Computed values

When Ge on Ga's site next to O on N's site in wurtzite GaN (P63mc) (charge 0, Cs symmetry, local vibrational mode: the only one, in a phonon gap) is calculated with RPBE at r²SCAN's lattice (remark: its lab check passed, but had no case like this), the harmonic frequency is 345 cm^-1. When the band of the torsion of OH bonded to Si (mixed with the Si-O stretch of OH bonded to Hf and Si; bend of OH bonded to Hf; one mode per cell) at the reacting site after the step O-HfCl3* + H2O → O-HfCl2(OH)* + HCl (earlier: HfCl4 binds at O-H and loses Cl as HCl) on α-cristobalite SiO2(101) with 4.9 single silanols per nm² (1.6 nm² cell) is calculated with rev-vdW-DF2 (remark: such values missed their lab check in r2SCAN+rVV10; the product may have lower forms), the harmonic vibrational frequency is 792 cm^-1. When the band of the O-H stretch of OH bonded to Hf (one mode per cell) at the reacting site before the step O-H* + ZnEt2 → O-ZnEt* + C2H6 on (-111) facet of monoclinic HfO2 hydroxylated to 2.3 terminal and 2.3 bridging OH sites per nm² (1.3 nm² cell) is calculated with r²SCAN+rVV10 (remark: such values missed their lab check in r2SCAN+rVV10), the harmonic vibrational frequency is 3809 cm^-1, the ν_anh (Morse estimate) is 3623 cm^-1 and the ω_harm (D in place of H) is 2772 cm^-1. We ran PBEsol on the band of the O-H stretch of OH bonded to Ge (3 modes per cell) at the reacting site before the step O-H* + MoO2Cl2 → O-MoO2Cl* + HCl on Ge(100)-(2×1), with one OH and one H on each dimer, and every OH on the same side of the row (1.3 nm² cell) and found that its harmonic freq. (intensity-weighted avg.) is 3655 cm^-1. We ran r²SCAN+rVV10 on the band of the symmetric N-H stretch of weakly hydrogen-bonded NH2 bonded to Si (2 modes per cell) at the reacting site after the step N-H* + Si(nPr)Cl3 → N-Si(nPr)Cl2* + HCl on β-Si3N4(0001) with 6.0 NH2 and 6.0 NH per nm² (1.5 nm² cell) (remark: such values missed their lab check in r2SCAN+rVV10; the product may have lower forms) and found that its harmonic freq. (intensity-weighted avg.) is 3503 cm^-1 and its ω_harm (D in place of H) is 2532 cm^-1. We ran RPBE at r²SCAN's lattice on the (C(Al)–Mg(Al)) defect complex in α-alumina (charge 0, C1 symmetry, local vibrational mode: the highest of 3, mainly a stretch of O-C) (remark: its lab check passed, but had no case like this) and found that its harmonic frequency is 1452 cm^-1. We ran rev-vdW-DF2 on the band of the antisymmetric C-H stretch of CH3 bonded to N (the lower in wavenumber of 2 such; 5 modes per cell) at the reacting site after the step Si-H* + HfCp(NMe2)3 → Si-Hf(C5H5)(NMe2)2* + HNMe2 on 2×1-reconstructed (100) face of silicon with one hydrogen atom chemisorbed on every dimer atom (1.2 nm² cell) (remark: the product may have lower forms) and found that its harmonic freq. (intensity-weighted avg.) is 2905 cm^-1. We ran RPBE at r²SCAN's lattice on Sc on Si's site next to interstitial C in 4H-SiC (P63mc) (4H polytype, charge -1, Cs symmetry, local vibrational mode: the 2nd highest of 3, mainly a stretch of Si-C) (remark: may lie within the host's longitudinal optical band) and found that its harmonic frequency is 965 cm^-1. We ran rev-vdW-DF2 on the band of the Al-N stretch of NH2 bonded to Al (mixed with the motion of the slab's own bonds; one mode per cell) at the reacting site after the step N-H* + HfCl4 → N-HfCl3* + HCl on AlN(10-10), with one NH2 on each top Al and one H on each top N (0.9 nm² cell) (remark: the product may have lower forms) and found that its harmonic vibrational frequency is 713 cm^-1. When gaseous AlFBr2⁺ (doublet, cation of: dibromofluoroaluminium) is calculated with ωB97X-D3(BJ), the harmonic normal-mode frequency no. 1 of 6 counted from the lowest is 125 cm^-1, the harmonic normal-mode frequency no. 2 of 6 counted from the lowest is 132 cm^-1, the harmonic normal-mode frequency no. 3 of 6 counted from the lowest is 168 cm^-1, the harmonic normal-mode frequency no. 4 of 6 counted from the lowest is 343 cm^-1, the harmonic normal-mode frequency no. 5 of 6 counted from the lowest is 364 cm^-1 and the harmonic normal-mode frequency no. 6 of 6 counted from the lowest is 982 cm^-1. We ran r²SCAN+rVV10 on a gain peak (mostly the symmetric P-H stretch of PH2 bonded to P) in the infrared difference spectrum (after less before, reacting groups only, field normal to the surface, 20 cm-1 line width) of the step PH3(g) + H* → PH2* + H2(g) (at a surface P atom; with one H on each dimer) on H-covered In0.5Ga0.5P(001)-2×2 (1.3 nm² cell) (remark: the product may have lower forms) and found that its harmonic vibrational frequency is 2365 cm^-1. We ran r²SCAN on Hf on Ga's site next to N on O's site in β-Ga2O3 (C2/m) (charge 0, at a 4-fold site of O and a 6-fold site of Ga, C1 symmetry, local vibrational mode: the only one, mainly a stretch of Ga-N) (remark: its lab check passed, but had no case like this; may lie within the host's longitudinal optical band) and found that its harmonic frequency is 841 cm^-1, its localised-mode wavenumber in the harmonic approximation for ¹⁵N rather than ¹⁴N on the defect's N site is 823 cm^-1 and its harmonic frequency with ¹⁸O substituted for ¹⁶O at a nearby O site is 837 cm^-1. We ran PBEsol at r²SCAN's lattice on the (Be(C)–H(i)) defect complex in diamond (carbon) (charge -1, Cs symmetry, local vibrational mode: the 3rd highest of 3) and found that its harmonic frequency is 1378 cm^-1. When the (C(B)–H(i)) defect complex in boron nitride (BN) (F-43m) (charge +1, C3v symmetry, local vibrational mode: the only one, mainly a stretch of N-H) is calculated with RPBE at r²SCAN's lattice (remark: rough, as the stretch pulls hard on its neighbours), the harmonic mode frequency ω (96-site supercell, Brillouin zone sampled at one point) is 2665 cm^-1. We ran ωB97X-D3(BJ) on gaseous PbO2 (name: lead dioxide) and found that its harmonic normal-mode frequency no. 1 of 4 counted from the lowest is 161 cm^-1, its harmonic normal-mode frequency no. 2 of 4 counted from the lowest is 167 cm^-1, its harmonic normal-mode frequency no. 3 of 4 counted from the lowest is 759 cm^-1 and its harmonic normal-mode frequency no. 4 of 4 counted from the lowest is 837 cm^-1. We ran PBEsol at r²SCAN's lattice on Be(Al) in zinc-blende aluminum arsenide (F-43m) (charge -1, Td symmetry, local vibrational mode: the only one, 3-fold degenerate) and found that its harmonic mode frequency ω (64-site supercell, Brillouin zone sampled at one point) is 469 cm^-1. We ran ωB97X-D3(BJ) on gaseous SiCl3 (name: silicon trichloride) and found that its harmonic normal-mode frequency no. 1 of 6 counted from the lowest is 166 cm^-1, its harmonic normal-mode frequency no. 2 of 6 counted from the lowest is 166 cm^-1, its harmonic normal-mode frequency no. 3 of 6 counted from the lowest is 243 cm^-1, its harmonic normal-mode frequency no. 4 of 6 counted from the lowest is 487 cm^-1, its harmonic normal-mode frequency no. 5 of 6 counted from the lowest is 601 cm^-1 and its harmonic normal-mode frequency no. 6 of 6 counted from the lowest is 601 cm^-1. When the band of the Ge-H stretch of GeH bonded to two Ge and Si (one mode per cell) on H-passivated Si0.5Ge0.5(100)-2×1 surface with one H atom per dimer atom (1.2 nm² cell) is calculated with r²SCAN+rVV10 (remark: one random arrangement of the alloy), the harmonic vibrational frequency is 2061 cm^-1, the ν_anh (Morse estimate) is 1980 cm^-1 and the ω_harm (D in place of H) is 1467 cm^-1. When the band of the O-H stretch of hydrogen-bonded OH bonded to three Zn (4 modes per cell) on hydroxylated wz-ZnO(10-10) (surface densities in nm⁻²: terminal OH 3.0, bridging OH 3.0, H2O 3.0) (1.3 nm² cell) is calculated with r²SCAN+rVV10 (remark: such values missed their lab check in r2SCAN+rVV10), the harmonic freq. (intensity-weighted avg.) is 3162 cm^-1 and the ω_harm (D in place of H) is 2307 cm^-1. When the (Y(Zr)–H(i)) defect complex in ordered Hf0.5Zr0.5O2 (Pc) (polar orthorhombic phase, Hf and Zr in alternate (001) planes, charge -2, C1 symmetry, local vibrational mode: the highest of 3) is calculated with HSE06 at r²SCAN's lattice, the harmonic mode frequency ω (96-site supercell, Brillouin zone sampled at one point) is 1454 cm^-1. We ran ωB97X-D3(BJ) on gaseous RhOF2 (name: difluorooxorhodium) and found that its harmonic normal-mode frequency no. 1 of 6 counted from the lowest is 146 cm^-1, its harmonic normal-mode frequency no. 2 of 6 counted from the lowest is 160 cm^-1, its harmonic normal-mode frequency no. 3 of 6 counted from the lowest is 215 cm^-1, its harmonic normal-mode frequency no. 4 of 6 counted from the lowest is 642 cm^-1, its harmonic normal-mode frequency no. 5 of 6 counted from the lowest is 651 cm^-1 and its harmonic normal-mode frequency no. 6 of 6 counted from the lowest is 1095 cm^-1. We ran ωB97X-D3(BJ) on gaseous SbClBr⁺ (singlet, cation of: bromochloroantimony) and found that its harmonic normal-mode frequency no. 1 of 3 counted from the lowest is 128 cm^-1, its harmonic normal-mode frequency no. 2 of 3 counted from the lowest is 323 cm^-1 and its harmonic normal-mode frequency no. 3 of 3 counted from the lowest is 449 cm^-1. We ran ωB97X-D3(BJ) on gaseous PbI3⁺ (singlet, rearranged, cation of: lead triiodide) and found that its harmonic normal-mode frequency no. 1 of 6 counted from the lowest is 41 cm^-1, its harmonic normal-mode frequency no. 2 of 6 counted from the lowest is 44 cm^-1, its harmonic normal-mode frequency no. 3 of 6 counted from the lowest is 78 cm^-1, its harmonic normal-mode frequency no. 4 of 6 counted from the lowest is 103 cm^-1, its harmonic normal-mode frequency no. 5 of 6 counted from the lowest is 208 cm^-1 and its harmonic normal-mode frequency no. 6 of 6 counted from the lowest is 248 cm^-1. When gaseous SnH2F⁻ (singlet, anion of: fluorodihydridotin) is calculated with ωB97X-D3(BJ), the harmonic normal-mode frequency no. 1 of 6 counted from the lowest is 463 cm^-1, the harmonic normal-mode frequency no. 2 of 6 counted from the lowest is 551 cm^-1, the harmonic normal-mode frequency no. 3 of 6 counted from the lowest is 593 cm^-1, the harmonic normal-mode frequency no. 4 of 6 counted from the lowest is 777 cm^-1, the harmonic normal-mode frequency no. 5 of 6 counted from the lowest is 1577 cm^-1 and the harmonic normal-mode frequency no. 6 of 6 counted from the lowest is 1586 cm^-1. When the (F(O)–H(i)) defect complex in zircon (ZrSiO4) (charge -1, C1 symmetry, local vibrational mode: the 3rd highest of 4, a bend or wag of H across its bond to Si, in a phonon gap) is calculated with PBEsol at r²SCAN's lattice (remark: its lab check passed, but had no case like this), the harmonic frequency is 794 cm^-1.